Simulation summary

Task: estimate the HISS result for Ga on Si's site near the interface of amorphous SiO2 on amorphous InGaZnO4 (5.7 Å into the amorphous SiO2 from interface 2, at a site bonded to 4 O) (remark: one site in one model; a metastable level in HSE06; the same calculation in HSE06 missed its lab check).
Answer: 0/-1 trap level above the valence band edge of amorphous InGaZnO₄ 1.24 eV

Q: What does hybrid DFT (HSE06) give for Zn substituting for Al near the a-Al₂O₃/a-InGaZnO₄ interface (5.0 Å from interface 1 in a-Al₂O₃, coordinated by 5 O) (remark: one site in one model; the glass itself may hold the carrier; this method missed its lab check)?
A: The +1/0 trap level above the valence band edge of amorphous InGaZnO₄ is 0.50 eV, the energy from the +1/0 transition level up to the amorphous InGaZnO₄ CBM is 2.13 eV, the +1/0 trap level above the valence band edge of amorphous Al₂O₃ is 0.28 eV and the energy from the +1/0 transition level up to the amorphous Al₂O₃ CBM is 5.15 eV.